Calculations on the V_Si⁰ defect (site 1 of 4) in H-type La₂Si₂O₇ (44-atom host supercell) with HSE06 yield a calculated max. energy gap near EF of 3.642 eV, a calculated energy separation between the highest filled and lowest empty states of 1.802 eV, a net magnetic moment of the simulation cell (spin only) of 2 μ_B and a largest single-site spin moment (m_max) of 0.864 μ_B.
Calculations on the Cl_Se defect in AgAlSSe (I2₁2₁2₁) (sublattice concentration 1/8) with r²SCAN+rVV10 yield a calculated max. energy gap near EF of 1.786 eV and a calculated energy separation between the highest filled and lowest empty states of 0.000 eV.
Calculations on the P_S defect in Sn₃S₂Se₄ (P-3m1) (doped with 12.5% phosphorus) with B3LYP (remark: doubtful) yield a calculated max. energy gap near EF of 0.636 eV and a calculated energy separation between the highest filled and lowest empty states of 0.636 eV.
Calculations on the Pb_In defect (site 1 of 2) in ScInAlN₃ (P3m1) (sublattice concentration 1/6) with HSEsol yield a calculated max. energy gap near EF of 1.079 eV and a calculated energy separation between the highest filled and lowest empty states of 0.000 eV.
With r²SCAN0, we obtain for the P_N defect (next to 1 N) in BaWN₃ (C2/m) (sublattice concentration 1/18) a calculated max. energy gap near EF of 2.872 eV and a calculated energy separation between the highest filled and lowest empty states of 2.872 eV.
With HSE06, we obtain for Cu₃TaSe₂Te₂ (Cmm2) a calculated max. energy gap near EF of 1.894 eV and a calculated energy separation between the highest filled and lowest empty states of 1.894 eV.
With HSE06, we obtain for the P_V⁰ defect in ZnPVO₅ (C2/c) (32-atom host supercell) (remark: doubtful: the cell's symmetry or starting geometry may have kept it from a lower structure) a calculated max. energy gap near EF of 2.048 eV and a calculated energy separation between the highest filled and lowest empty states of 2.048 eV.
With HSE06, we obtain for the V_Ag⁰ defect (next to 3 S and 1 Se) in Ag₂TeS₂Se (Cc) (48-atom host supercell) a calculated max. energy gap near EF of 2.116 eV and a calculated energy separation between the highest filled and lowest empty states of 0.000 eV.
With DD-RSH-CAM, we obtain for the Mg_Sn⁰ defect in MgPbSnSe₃ (P3m1) (54-atom host supercell) a calculated max. energy gap near EF of 0.796 eV and a calculated energy separation between the highest filled and lowest empty states of 0.796 eV.
Calculations on beta-ZnMoO₄ with DD-r²SCANH yield a calculated max. energy gap near EF of 4.274 eV and a calculated energy separation between the highest filled and lowest empty states of 4.274 eV. In experiments on ZnMoO4 (P2/c), the band gap is 3.22 eV (wolframite).
Calculations on In7AlP8 (Fmm2) with r²SCAN+SOC yield a calculated max. energy gap near EF of 1.311 eV and a calculated energy separation between the highest filled and lowest empty states of 1.311 eV.
Calculations on the Pb_Tl defect in Sr₂TlSbO₆ (R-3) (sublattice concentration 1/4) with r²SCAN+rVV10 yield a calculated max. energy gap near EF of 1.299 eV and a calculated energy separation between the highest filled and lowest empty states of 0.000 eV.
Calculations on Te substituting for Se in a sheet of ScAgP2Se6 (1 in 18) with HISS yield a calculated max. energy gap near EF of 2.905 eV and a calculated energy separation between the highest filled and lowest empty states of 2.905 eV.
With r²SCAN, we obtain for Se substituting for O (next to 1 Ge and 1 Hf) in Sr3HfGe2O9 (P-3m1) (1 in 27) a calculated max. energy gap near EF of 2.514 eV and a calculated energy separation between the highest filled and lowest empty states of 2.514 eV.
With HSE06, we obtain for the Mo_Nb defect (site 1 of 2) in Nb₃Ni₅Sb₅ (C2) (sublattice concentration 1/6) a calculated max. energy gap near EF of 0.550 eV and a calculated energy separation between the highest filled and lowest empty states of 0.000 eV.
With HSE06, we obtain for Ca₃Al₂As₄ (C2/c) a calculated max. energy gap near EF of 1.722 eV and a calculated energy separation between the highest filled and lowest empty states of 1.722 eV.
With HSE06, we obtain for the Al_Mg defect (next to 2 S and 2 Te) in Mg₂Zn₂S₃Te (Cm) (doped with 25% aluminum) a calculated max. energy gap near EF of 2.452 eV and a calculated energy separation between the highest filled and lowest empty states of 0.000 eV.
With HSE06, we obtain for the Sb_S defect (site 1 of 2) in YCuS₂ (P2₁2₁2₁) (sublattice concentration 1/16) a calculated max. energy gap near EF of 0.951 eV and a calculated energy separation between the highest filled and lowest empty states of 0.000 eV.
With GW (G0W0 from r²SCAN), we obtain for the O_S defect (site 2 of 2) in MgZnS₂ (Pna2₁) (sublattice concentration 1/16) a calculated max. energy gap near EF of 4.117 eV and a calculated energy separation between the highest filled and lowest empty states of 4.117 eV.
Calculations on Cd3HgZn4Te8 (R3m) with HSE06 yield a calculated max. energy gap near EF of 1.186 eV and a calculated energy separation between the highest filled and lowest empty states of 1.186 eV.
Calculations on the Se_S⁰ defect (site 4 of 6) in MgZn₆S₆Se (R3m) (42-atom host supercell) with HSE06 yield a calculated max. energy gap near EF of 2.801 eV and a calculated energy separation between the highest filled and lowest empty states of 2.801 eV.
Calculations on the Pd_In defect in corundum-type In₂S₃ (doped with 6.25% palladium) with DD-RSH-CAM (remark: doubtful: the step to a band edge, which was taken from another method's bands, may not hold here) yield a calculated max. energy gap near EF of 1.078 eV. In the lab, undoped In2S3 (I41/amd) shows a band gap of 2.1 eV.
Calculations on Ir substituting for Al (next to 1 N) in Al6C3N2 (R-3m) (1 in 24) with TM (remark: doubtful: the moment doesn't fit the electron count, so bands are partly filled on this k-mesh) yield a calculated max. energy gap near EF of 1.343 eV and a calculated energy separation between the highest filled and lowest empty states of 0.000 eV.
With r²SCANh, we obtain for Pb6SSe2Te3 (P3m1) a calculated max. energy gap near EF of 1.057 eV and a calculated energy separation between the highest filled and lowest empty states of 1.057 eV.